Computed values

Formula & Space group & Case & expt. & Theory & Result \\
\hline
triclinic CsRb$_{2}$K$_{3}$TeS$_{2}$Se$_{3}$ & P1, no. 1 & - & - & HISS & incompressibility 15 GPa \\
SrRu2O6 & P-31m & - & - & revTPSS & cell volume per atom 13.8 A^3/atom \\
monoclinic Ta$_{5}$Ru & C2/m, no. 12 & -3% [010] uniaxial strain & - & hybrid DFT (HSE06) & cell volume per atom 17.0 A^3/atom \\
Sr7CaAs4 & C2/m & - & - & DFT (PBEsol) & incompressibility 34 GPa \\
tetragonal Au$_{3}$InSb$_{2}$ & I4/mmm, no. 139 & - & - & SevenNet-l3i5 (machine-learned potential) & incompressibility 71 GPa \\
tetragonal NaCaAsO$_{4}$ & I$\bar{4}$, no. 82 & - & - & SevenNet-0 (machine-learned potential) & formation energy from the elements -2.06 eV per atom \\
zincblende gallium nitride & - & ε$_{biax}$ = +3% in the (110) plane, all other strains zero & unstrained GaN (zincblende, F-43m): band gap 3.3 eV (0 K) & DFT (PBEsol) & computed minimum direct band gap 1.214 eV \\
GaAl2PSb2 & P3m1 & - & - & DFT-LDA & wavenumber of the lowest-lying optical phonon at the Brillouin zone centre (negative if imaginary) 46.00 1/cm \\